First-principles data

| crystal | symmetry | functional | remark | result | lab value |
|---|---|---|---|---|---|
| Ba2TiO4 | P21/c | r²SCAN+rVV10 | - | calculated E$_g$^dir 4.92 eV | - |
| nickel stannate | R$\bar{3}$ | HSE | - | calculated E$_g$^dir 3.38 eV; calculated band-gap energy (incl. SOC) 3.35 eV | - |
| Pb$_3$Ca$_9$O$_2$ | P$\bar{3}$m1 | HSE | - | calculated E$_g$^dir 0.67 eV | - |
| calcite-type indium borate | - | HSE | - | calculated E$_g$^dir 5.21 eV; volumetric mass density 5.50 g/cm^3; decomposition energy (negative if stable) -81 meV/atom | - |
| NaFe2Mo2O8(OH)·H2O | Cm | HSE | - | calculated E$_g$^dir 2.21 eV | - |
| YSc3O6 | Ia-3 | HSE | - | calculated E$_g$^dir 5.48 eV; calculated band-gap energy (incl. SOC) 5.43 eV; volumetric mass density 4.22 g/cm^3; decomposition energy (negative if stable) 33 meV/atom | - |
| SnTi$_4$O$_{10}$ | P$\bar{1}$ | HSE | - | calculated E$_g$^dir 3.45 eV | - |
| columbite calcium metaniobate | - | HSE | - | calculated E$_g$^dir 5.54 eV; volumetric mass density 4.71 g/cm^3; decomposition energy (negative if stable) -34 meV/atom | density = 4.7 g/cm³ (orthorhombic, single crystal, directly measured, not X-ray, direct density measurement) |
| ZnCu$_2$SiSeS$_3$ | Cm | HSE | - | calculated E$_g$^dir 2.28 eV | - |
| Mg$_2$SrO$_3$ | Immm | HSE | - | calculated E$_g$^dir 4.98 eV; calculated band-gap energy (incl. SOC) 4.98 eV | - |
| Mg2Al2S5 | P-3m1 | HSE | - | calculated E$_g$^dir 3.14 eV | - |
| dehydroxylated pyrophyllite (Al$_2$Si$_4$O$_{11}$) | - | r²SCAN+rVV10 | - | calculated E$_g$^dir 4.84 eV | - |
| TaCu$_3$Se$_2$S$_2$ | Cmm2 | HSE | - | calculated E$_g$^dir 3.23 eV; calculated band-gap energy (incl. SOC) 2.63 eV; volumetric mass density 5.43 g/cm^3; decomposition energy (negative if stable) -1 meV/atom | - |
| BaSb$_2$B$_2$O$_7$ | R32 | HSE | - | calculated E$_g$^dir 4.15 eV | - |
| TaInBa$_4$O$_8$ | Cmmm | HSE | - | calculated E$_g$^dir 4.99 eV | - |
| InMg$_2$AgS$_4$ | Cm | HSE | - | calculated E$_g$^dir 1.74 eV; volumetric mass density 3.50 g/cm^3; decomposition energy (negative if stable) 32 meV/atom | - |
| Ag2GeTeS2 | Cmc21 | HSE06+D3 | - | calculated E$_g$^dir 1.54 eV; volumetric mass density 5.49 g/cm^3; decomposition energy (negative if stable) 68 meV/atom | - |
| CaCu2O2 | I41/amd | HSE | - | calculated E$_g$^dir 2.68 eV | - |
| strontium gallium tantalate | I4/m | HSE | - | calculated E$_g$^dir 5.74 eV; volumetric mass density 7.08 g/cm^3; decomposition energy (negative if stable) -16 meV/atom | - |
| CuGaSnSe4 | I-4 | HSE | - | calculated E$_g$^dir 1.56 eV; volumetric mass density 5.30 g/cm^3; decomposition energy (negative if stable) 6 meV/atom | CuGaSnSe4 (tetragonal): density = 5.42 g/cm³ (calculated from X-ray cell) |
| CuCaAs | P6$_3$/mmc | HSE | - | calculated E$_g$^dir 1.21 eV | - |
| Al$_3$O$_7$P | R3m | HSE | - | calculated E$_g$^dir 7.50 eV; volumetric mass density 3.34 g/cm^3; decomposition energy (negative if stable) 35 meV/atom | - |
| AlMg$_2$CuSe$_4$ | I$\bar{4}$2m | r²SCAN | - | calculated E$_g$^dir 1.94 eV | - |
| CuTbS$_2$ | P2$_1$/c | HSE | 4f levels left out | calculated E$_g$^dir 2.18 eV | - |